Computed values

## six-coordinate site of α-AlF3(01-12), ligand transfer F* + Hhfac → hfac* + HF, which hands hfac to a top Al atom (originally bonded to 6 F), surface area of 1.92 nm² per cell
HSE06-D3(BJ)//r2SCAN+rVV10 results
remark: not checked against measurements
energy of the most stable bound state found, relative to the separated reactants: -2.33 eV
reaction energy from the most stable bound state found to the separated products: 1.45 eV

## WC (space group No. 187), chlorine hopping between interstitial positions, ground state Cl_C with the C atom pushed out, fast axis, weakly anisotropic, p(Cl2) = 1 bar, infinite dilution, compound formation suppressed
RPBE + harmonic transition-state theory on rescaled r2SCAN geometries and vibrations results
remark: not checked against measurements; the small cell strains the interstitial, raising its energy; the small cell strains the saddle, raising its energy; a lower path may have been missed
common logarithm of the permeability coefficient in atoms per metre per second at 100 °C: -162.3
common logarithm of the permeability coefficient in atoms per metre per second at 400 °C: -82.1
common logarithm of the permeability coefficient in atoms per metre per second at 800 °C: -44.8

## aqueous reaction HF + Si(OH)3(Si(OH)3) → SiH(OH)3 + SiF(OH)3, undissociated species, c = 1 mol/L, pure H2O as implicit solvent only
ωB97M-V/C-PCM//B3LYP-D4 results
remark: checked against only a few measurements
Δ_rG(25 °C): -179.1 kJ mol⁻¹

## HfO2, lattice O atom given an initial recoil energy, 192-atom baddeleyite supercell (monoclinic, a < b < c, β = 99°) at 0 K, recoiling atom bonded to 4 Hf, launched along [1 0.58 -0.25] 31° away from a bonded-neighbour direction, passing the O atom 2.8 Å ahead at 1.0 Å, one trajectory, recoil energy 35.7 eV
r2SCAN molecular dynamics results
kinetic energy of the primary knock-on atom at 2.71 fs: 33.23 eV
kinetic energy of the primary knock-on atom at 3.8 fs: 30.27 eV
kinetic energy of the primary knock-on atom at 5.49 fs: 23.50 eV
kinetic energy of the primary knock-on atom at 8.7 fs: 18.27 eV
kinetic energy of the primary knock-on atom at 12.39 fs: 18.88 eV
kinetic energy of the primary knock-on atom at 18.52 fs: 11.67 eV

## amorphous SiOCN with 11% H (modelled as Si40O40N18C10H14), reaction Si-C + H2S → Si-SH + H-C of one molecule with one Si-C bond, at one 2.03 Å bond picked for a low transition state, with the attacked Si bonded to 1 O, 1 N and 2 C, and the leaving C to 4 Si at angles of 99°, 115° and 116° to the bond
r2SCAN+rVV10 results
remark: the glass is a bond-switching model; the highest of 2 saddles
zero-point energy (ZPE) contribution to the transition state energy, referenced to the isolated molecule and the empty glass: -0.01 eV

## wurtzite AlN (space group P63mc), Hf on Al's site next to Ti on Al's site, in its lowest form at each charge
HSE06 hybrid DFT results
remark: the spin is unsure; not checked against measurements
min eig(P_ij), elastic dipole tensor, q = -1, E_F − E_VBM = 0 (positive for expansion): 13.4 eV
elastic dipole tensor, middle principal component, q = -1, E_F at VBM, positive if the defect expands the lattice: 23.1 eV
elastic dipole tensor, max. principal value (q = -1, E_F at VBM, > 0 for expansion): 29.7 eV

## non-crystalline In–Ga–Zn oxide with [In]:[Ga]:[Zn] = 1:3:6, Ga atom (with a share of the trapped electrons; neighbours O at 1.88, 1.90 and 1.90 Å; nearest metal Ga at 2.39 Å; 1.27 Å from the defect) at an O vacancy with one H 3.7 Å away (charge -1; as H on metal; the missing O was bonded to 1 Ga and 3 Zn; the metals nearest to the vacant site are Ga at 1.3 Å, Ga at 1.7 Å, Zn at 2.3 Å, Zn at 3.3 Å and Zn at 3.4 Å)
r2SCAN meta-GGA results
remark: not checked against measurements; a learned potential made the glass; metals trap two of the electrons, and in HSE06 such forms are almost never as stable as charge +1; without the cell's charged background, about 0.2 eV higher per unit of positive charge; with the core hole its sign may differ
Ga 1s binding energy shift in the initial-state approximation, relative to the Ga mean in the pristine film: -0.10 eV
initial-state Ga 1s core-level binding energy shift relative to the same atom in the defect-free structure: -0.14 eV

## Ga3AlP4 (space group P-43m), Mg on Al's site, an ordered alloy
DD-RSH-CAM results
remark: this method missed its lab check
most positive thermodynamically stable charge state: 0.00 e
lowest stable defect charge state: -1 e

## lateral Bi transport along the coincidence interface of the (111) face of Cu with the Si-terminated (111) face of 3C-SiC, domain-matched at 13:9 surface unit cells, 13.9° twist, SiC carrying strains of -1.4% and -1.4%
r2SCAN meta-GGA results
remark: this method missed its lab check; an idealized interface
diffusion activation energy along [-101], including any defect formation: 1.75 eV
diffusion activation energy along [1-21], including any defect formation: 1.75 eV
activation energy difference relative to bulk diffusion, along the easiest direction: 0.29 eV
minimum Q_gb plus segregation energy, relative to lattice diffusion: -0.36 eV

## reaction ZrCpCl3* + H* → ZrCl3* + CpH* on Al-terminated D023-ZrAl3(110)
rev-vdW-DF2 results
remark: this method missed its lab check; only an estimate, as no saddle converged
energy barrier measured from the isolated adsorbed reactants: 1.89 eV

## protonolysis reaction GeCl4(g) + PH3(g) → GeCl3PH2(g) + HCl(g)
r2SCAN-D4//ωB97X-D3(BJ) results
molar reaction enthalpy Δ_rH at T = 298 K: 25.7 kJ mol⁻¹

## α-Al2O3 (space group R-3c), Li on Al's site, net spin 1 μB at charge -1 and 0 μB at charge -2
HISS results
remark: this method missed its lab check
(2-/-) CTL above the VBM: 1.98 eV
(2-/-) CTL below the CBM: 7.46 eV